DFT results

Q: What does r2SCAN+rVV10 give for an S-vacancy–H complex near the interface of h-BN on a single MoS2 layer (1.5 Å from interface 1 in monolayer MoS2) (remark: one site in one model; the defect moves or rebonds away from this site; includes a wider rearrangement of the stack; not checked against measurements)?
A: The binding energy (positive if bound) relative to interstitial H 0.5 Å into the h-BN (Fermi level at the VBM of monolayer MoS2) is 0.58 eV and the binding energy (positive if bound) relative to interstitial H 0.5 Å into the h-BN (Fermi level at mid-gap of monolayer MoS2) is 0.84 eV.